Crystal & Space group & System & Theory & Result \\
\hline
SnMg3La4 & R-3m, no. 166 & Sn-119 Moessbauer spectrometry & r²SCAN & isomer shift (IS) at the Sn site relative to CaSnO3 or SnO2 1.94 mm/s; Mössbauer quadrupole splitting of tin 0.10 mm/s; principal component of the electric field gradient at the tin site -1.24 ×10²¹ V/m²; Sn quadrupolar asymmetry parameter η_Q 0.00 \\
SnInZr4 & P4/mcc, no. 124 & Sn-119 Moessbauer spectrometry & r²SCAN & isomer shift (IS) at the Sn site relative to CaSnO3 or SnO2 1.72 mm/s; Mössbauer quadrupole splitting of tin -1.58 mm/s; principal component of the electric field gradient at the tin site 19.0 ×10²¹ V/m²; Sn quadrupolar asymmetry parameter η_Q 0.00 \\
Ca5SnTe6 & C2/m & 119Sn Mössbauer spectrum & r2SCAN+rVV10 & isomer shift (IS) at the Sn site relative to CaSnO3 or SnO2 3.85 mm/s; Mössbauer quadrupole splitting of tin 0.01 mm/s; principal component of the electric field gradient at the tin site -0.085 ×10²¹ V/m²; Sn quadrupolar asymmetry parameter η_Q 0.83 \\
SnZnCu2SeS3 & P1, no. 1 & Sn-119 Moessbauer spectrometry & r²SCAN & isomer shift (IS) at the Sn site relative to CaSnO3 or SnO2 1.71 mm/s; Mössbauer quadrupole splitting of tin 0.13 mm/s; principal component of the electric field gradient at the tin site -1.46 ×10²¹ V/m²; Sn quadrupolar asymmetry parameter η_Q 0.81 \\
Sn2PdSr & R-3m, no. 166 & Sn-119 Moessbauer spectrometry & r²SCAN & isomer shift (IS) at the Sn site relative to CaSnO3 or SnO2 1.99 mm/s; Mössbauer quadrupole splitting of tin 0.05 mm/s; principal component of the electric field gradient at the tin site -0.57 ×10²¹ V/m²; Sn quadrupolar asymmetry parameter η_Q 0.00 \\
SnPd3Mg2 & Cmmm, no. 65 & Sn-119 Moessbauer spectrometry & r²SCAN & isomer shift (IS) at the Sn site relative to CaSnO3 or SnO2 1.49 mm/s; Mössbauer quadrupole splitting of tin -0.67 mm/s; principal component of the electric field gradient at the tin site 8.10 ×10²¹ V/m²; Sn quadrupolar asymmetry parameter η_Q 0.06 \\
Sn2Ta5Ti & P-4m2, no. 115 & Sn-119 Moessbauer spectrometry & r²SCAN & isomer shift (IS) at the Sn site relative to CaSnO3 or SnO2 1.30 mm/s; Mössbauer quadrupole splitting of tin 0.03 mm/s; principal component of the electric field gradient at the tin site -0.30 ×10²¹ V/m²; Sn quadrupolar asymmetry parameter η_Q 0.97 \\
Sn2AgCuBa & I-4m2, no. 119 & Sn-119 Moessbauer spectrometry & r²SCAN & isomer shift (IS) at the Sn site relative to CaSnO3 or SnO2 1.99 mm/s; Mössbauer quadrupole splitting of tin -0.90 mm/s; principal component of the electric field gradient at the tin site 10.9 ×10²¹ V/m²; Sn quadrupolar asymmetry parameter η_Q 0.05 \\
SnPtNi4 & P6/mmm, no. 191 & Sn-119 Moessbauer spectrometry & r²SCAN & isomer shift (IS) at the Sn site relative to CaSnO3 or SnO2 1.15 mm/s; Mössbauer quadrupole splitting of tin 0.83 mm/s; principal component of the electric field gradient at the tin site -10.0 ×10²¹ V/m²; Sn quadrupolar asymmetry parameter η_Q 0.00 \\
CsCrSnSe4 & Pm & 119Sn Mössbauer spectrum & r2SCAN+rVV10 & isomer shift (IS) at the Sn site relative to CaSnO3 or SnO2 1.44 mm/s; Mössbauer quadrupole splitting of tin 0.21 mm/s; principal component of the electric field gradient at the tin site -2.49 ×10²¹ V/m²; Sn quadrupolar asymmetry parameter η_Q 0.02 \\
C22H27Cl2NSn & C2, no. 5 & Sn-119 Moessbauer spectrometry & r2SCAN+rVV10 & isomer shift (IS) at the Sn site relative to CaSnO3 or SnO2 1.32 mm/s; Mössbauer quadrupole splitting of tin -3.28 mm/s; principal component of the electric field gradient at the tin site 39.5 ×10²¹ V/m²; Sn quadrupolar asymmetry parameter η_Q 0.07 \\
SnRh3H & Pm-3m, no. 221 & Sn-119 Moessbauer spectrometry & r²SCAN & isomer shift (IS) at the Sn site relative to CaSnO3 or SnO2 1.43 mm/s; Mössbauer quadrupole splitting of tin 0.00 mm/s \\
Sn2Ga3Ir6B2 & P-62m, no. 189 & Sn-119 Moessbauer spectrometry & r²SCAN & isomer shift (IS) at the Sn site relative to CaSnO3 or SnO2 1.55 mm/s; Mössbauer quadrupole splitting of tin -0.76 mm/s; principal component of the electric field gradient at the tin site 9.12 ×10²¹ V/m²; Sn quadrupolar asymmetry parameter η_Q 0.00 \\
Sn3Hf5S & P63/mcm, no. 193 & Sn-119 Moessbauer spectrometry & r²SCAN & isomer shift (IS) at the Sn site relative to CaSnO3 or SnO2 1.60 mm/s; Mössbauer quadrupole splitting of tin -1.06 mm/s; principal component of the electric field gradient at the tin site 12.2 ×10²¹ V/m²; Sn quadrupolar asymmetry parameter η_Q 0.56 \\
Sr2SnO(PO4)2 & C2/c & 119Sn Mössbauer spectrum & r²SCAN & isomer shift (IS) at the Sn site relative to CaSnO3 or SnO2 0.07 mm/s; Mössbauer quadrupole splitting of tin 1.91 mm/s; principal component of the electric field gradient at the tin site -23.0 ×10²¹ V/m²; Sn quadrupolar asymmetry parameter η_Q 0.04 \\
SnIn4S4 & Pa-3, no. 205 & Sn-119 Moessbauer spectrometry & r2SCAN+rVV10 & isomer shift (IS) at the Sn site relative to CaSnO3 or SnO2 1.86 mm/s; Mössbauer quadrupole splitting of tin 0.01 mm/s; principal component of the electric field gradient at the tin site -0.112 ×10²¹ V/m²; Sn quadrupolar asymmetry parameter η_Q 0.00 \\
SnAu & Cmcm, no. 63 & Sn-119 Moessbauer spectrometry & r²SCAN & isomer shift (IS) at the Sn site relative to CaSnO3 or SnO2 2.59 mm/s; Mössbauer quadrupole splitting of tin -0.30 mm/s; principal component of the electric field gradient at the tin site 3.51 ×10²¹ V/m²; Sn quadrupolar asymmetry parameter η_Q 0.49 \\
Bi4SnSr2 & P-4m2, no. 115 & Sn-119 Moessbauer spectrometry & r2SCAN+rVV10 & isomer shift (IS) at the Sn site relative to CaSnO3 or SnO2 2.10 mm/s; Mössbauer quadrupole splitting of tin 0.10 mm/s; principal component of the electric field gradient at the tin site -1.26 ×10²¹ V/m²; Sn quadrupolar asymmetry parameter η_Q 0.00 \\
SnNbScC & P63mc, no. 186 & Sn-119 Moessbauer spectrometry & r²SCAN & isomer shift (IS) at the Sn site relative to CaSnO3 or SnO2 2.08 mm/s; Mössbauer quadrupole splitting of tin 2.56 mm/s; principal component of the electric field gradient at the tin site -30.9 ×10²¹ V/m²; Sn quadrupolar asymmetry parameter η_Q 0.00 \\
CsPuSnSe3 & P21/m & 119Sn Mössbauer spectrum & r2SCAN+rVV10 & isomer shift (IS) at the Sn site relative to CaSnO3 or SnO2 2.85 mm/s; Mössbauer quadrupole splitting of tin 0.98 mm/s; principal component of the electric field gradient at the tin site -11.8 ×10²¹ V/m²; Sn quadrupolar asymmetry parameter η_Q 0.16 \\
SnAgY3S7 & P63, no. 173 & Sn-119 Moessbauer spectrometry & r²SCAN & isomer shift (IS) at the Sn site relative to CaSnO3 or SnO2 1.37 mm/s; Mössbauer quadrupole splitting of tin 0.30 mm/s; principal component of the electric field gradient at the tin site -3.65 ×10²¹ V/m²; Sn quadrupolar asymmetry parameter η_Q 0.00 \\
SnMnY2O6 & R3, no. 146 & Sn-119 Moessbauer spectrometry & r²SCAN & isomer shift (IS) at the Sn site relative to CaSnO3 or SnO2 0.22 mm/s; Mössbauer quadrupole splitting of tin -0.17 mm/s; principal component of the electric field gradient at the tin site 2.03 ×10²¹ V/m²; Sn quadrupolar asymmetry parameter η_Q 0.01 \\
Sn2Au2La & I4/mmm, no. 139 & Sn-119 Moessbauer spectrometry & r²SCAN & isomer shift (IS) at the Sn site relative to CaSnO3 or SnO2 2.08 mm/s; Mössbauer quadrupole splitting of tin 1.18 mm/s; principal component of the electric field gradient at the tin site -14.2 ×10²¹ V/m²; Sn quadrupolar asymmetry parameter η_Q 0.00 \\
SnPd2Ca & R-3m, no. 166 & Sn-119 Moessbauer spectrometry & r²SCAN & isomer shift (IS) at the Sn site relative to CaSnO3 or SnO2 1.65 mm/s; Mössbauer quadrupole splitting of tin -1.77 mm/s; principal component of the electric field gradient at the tin site 21.3 ×10²¹ V/m²; Sn quadrupolar asymmetry parameter η_Q 0.00 \\